Calculated properties

thermal Mo ALD on Mo(110) with Cp2MoCl2 dosed before B$_2$H$_6$, doses: 10 Pa for 2 s then 100 Pa for 10 s, with 5 s purges
functional: a mean-field microkinetic model on RPBE//rev-vdW-DF2 (worse than guessing on published processes)
remark: this model missed its lab check; the precursor already loosens a ligand as it lands; the model has no sink for the precursor's carbon, so any that stays limits growth; no growth of Mo, with solid B favoured; that may be false, as this functional puts deposition too far uphill
net Mo growth per cycle (200 °C): 0.00 atoms/nm²
net Mo growth per cycle (300 °C): 0.00 atoms/nm²
net Mo growth per cycle (400 °C): 0.00 atoms/nm²

MoOCl$_4$/Si$_2$Cl$_6$/H$_2$ thermal ALD of MoSi$_2$ on Mo/Si-terminated tetragonal MoSi$_2$(110), doses: 10 Pa for 2 s then 100 Pa for 10 s then 100 Pa for 10 s, with 5 s purges
functional: a mean-field microkinetic model on r²SCAN+rVV10//rev-vdW-DF2 (worse than guessing on published processes)
remark: this model missed its lab check; some by-products' volatility is assumed; no growth of MoSi2, with solid SiO2 favoured; that may be false, as this functional puts deposition too far uphill
net Mo growth per cycle (100 °C): 0.00 atoms/nm²
net Si growth per cycle (100 °C): 0.00 atoms/nm²
net Mo growth per cycle (200 °C): 0.00 atoms/nm²
net Si growth per cycle (200 °C): -0.0052 atoms/nm²
net Mo growth per cycle (300 °C): 0.00 atoms/nm²
net Si growth per cycle (300 °C): 0.00 atoms/nm²

Mo$_5$Si$_3$-on-Mo$_5$Si$_3$(110) thermal ALD (Si termination, Mo(N(CH$_3$)$_2$)4 first, SiH$_2$Cl$_2$ second), doses: 10 Pa for 2 s then 100 Pa for 10 s, with 5 s purges
functional: a mean-field microkinetic model on rev-vdW-DF2 (worse than guessing on published processes)
remark: this model missed its lab check; growth from the precursor alone may be false; the model has no sink for the precursor's carbon, so any that stays limits growth; some by-products' volatility is assumed; no growth of Mo5Si3, with solid Si3N4 favoured; that may be false, as this functional puts deposition too far uphill; the precursor alone deposits more if its residues can form a compound; not yet steady
net Mo growth per cycle (200 °C): 0.12 atoms/nm²
net Si growth per cycle (200 °C): 0.25 atoms/nm²